First-principles data

| Formula | Symmetry | Theory | Result |
|---|---|---|---|
| B4 Mn1 Pr1 | No. 55 | r²SCAN | EFG Vzz (Mn) -4.51 ×10²¹ V/m²; EFG asymmetry (Mn) 0.61; Mn NQCC (absolute value) 36.0 MHz; highest ν_NQR(Mn) 10.2 MHz |
| Ag1 Cu1 Sr1 | No. 119 | r²SCAN | EFG Vzz (Cu) 4.05 ×10²¹ V/m²; EFG asymmetry (Cu) 0.36; Cu NQCC (absolute value) 21.5 MHz; highest ν_NQR(Cu) 11.0 MHz; EFG Vzz (Ag) 9.21 ×10²¹ V/m²; EFG asymmetry (Ag) 0.24 |
| TiVCu4Al2 | P4/mmm | r²SCAN | EFG Vzz (Ti) -0.08 ×10²¹ V/m²; EFG asymmetry (Ti) 0.95; Ti NQCC (absolute value) 0.457 MHz; highest ν_NQR(Ti) 0.088 MHz; EFG Vzz (V) 1.14 ×10²¹ V/m²; EFG asymmetry (V) 0.99 |
| C22H20N2O18U2 | P-1 | r2SCAN+rVV10 | EFG Vzz (N) 1.58 ×10²¹ V/m²; EFG asymmetry (N) 0.45; N NQCC (absolute value) 0.780 MHz; highest ν_NQR(N) 0.673 MHz; EFG Vzz (U) 98.8 ×10²¹ V/m²; EFG asymmetry (U) 0.31 |
| Fe3NiSi | P213 | r²SCAN | EFG Vzz (Fe) 3.19 ×10²¹ V/m²; EFG asymmetry (Fe) 0.38; EFG Vzz (Ni) -2.11 ×10²¹ V/m²; EFG asymmetry (Ni) 0.00; Ni NQCC (absolute value) 8.26 MHz; highest ν_NQR(Ni) 4.13 MHz |
| Nb2CoIr5 | Amm2 | r²SCAN | EFG Vzz (Co) -2.35 ×10²¹ V/m²; EFG asymmetry (Co) 0.29; Co NQCC (absolute value) 23.9 MHz; highest ν_NQR(Co) 5.07 MHz |
| Ca4InO5 | I4/m | r²SCAN | EFG Vzz (Ca) 1.09 ×10²¹ V/m²; EFG asymmetry (Ca) 0.00; Ca NQCC (absolute value) 1.07 MHz; highest ν_NQR(Ca) 0.230 MHz; EFG Vzz (In) -3.23 ×10²¹ V/m²; EFG asymmetry (In) 0.00 |
| Co1 Rh2 V3 | No. 65 | r²SCAN | EFG Vzz (Co) 0.66 ×10²¹ V/m²; EFG asymmetry (Co) 0.13; Co NQCC (absolute value) 6.73 MHz; highest ν_NQR(Co) 1.44 MHz |
| As1 Ge1 In1 S1 | No. 156 | r2SCAN+rVV10 | EFG Vzz (S) -3.92 ×10²¹ V/m²; EFG asymmetry (S) 0.00; S NQCC (absolute value) 6.58 MHz; highest ν_NQR(S) 3.29 MHz |
| C1 Nb4 Sn2 | No. 55 | r²SCAN | EFG Vzz (Sn) -15.4 ×10²¹ V/m²; EFG asymmetry (Sn) 0.27; EFG Vzz (C) -0.35 ×10²¹ V/m²; EFG asymmetry (C) 0.29 |
| CrAs2 | C2/m | r²SCAN | EFG Vzz (Cr) -1.09 ×10²¹ V/m²; EFG asymmetry (Cr) 0.63; Cr NQCC (absolute value) 3.96 MHz; highest ν_NQR(Cr) 2.10 MHz |
| Al1 Ba4 Mg3 | No. 123 | r²SCAN | EFG Vzz (Al) -0.71 ×10²¹ V/m²; EFG asymmetry (Al) 0.00; Al NQCC (absolute value) 2.52 MHz; highest ν_NQR(Al) 0.757 MHz |
| N1 Ta1 Ti1 | No. 156 | r²SCAN | EFG Vzz (Ti) -1.58 ×10²¹ V/m²; EFG asymmetry (Ti) 0.00; Ti NQCC (absolute value) 9.42 MHz; highest ν_NQR(Ti) 2.02 MHz; EFG Vzz (Ta) -4.41 ×10²¹ V/m²; EFG asymmetry (Ta) 0.00 |
| C4H4N2O2 | Pbca | r2SCAN+rVV10 | EFG Vzz (O) 17.2 ×10²¹ V/m²; EFG asymmetry (O) 0.91; O NQCC (absolute value) 10.7 MHz; highest ν_NQR(O) 2.86 MHz; EFG Vzz (N) -7.37 ×10²¹ V/m²; EFG asymmetry (N) 0.15 |
| Li1 Sn1 Te2 Tl1 | No. 12 | r2SCAN+rVV10 | EFG Vzz (Li) 0.035 ×10²¹ V/m²; EFG asymmetry (Li) 0.41; Li NQCC (absolute value) 0.034 MHz; highest ν_NQR(Li) 0.017 MHz; EFG Vzz (Tl) 6.80 ×10²¹ V/m²; EFG asymmetry (Tl) 0.83 |
| Al3 La1 Pd2 | No. 63 | r²SCAN | EFG Vzz (La) -10.9 ×10²¹ V/m²; EFG asymmetry (La) 0.61; La NQCC (absolute value) 54.2 MHz; highest ν_NQR(La) 11.2 MHz; EFG Vzz (Pd) -5.37 ×10²¹ V/m²; EFG asymmetry (Pd) 0.01 |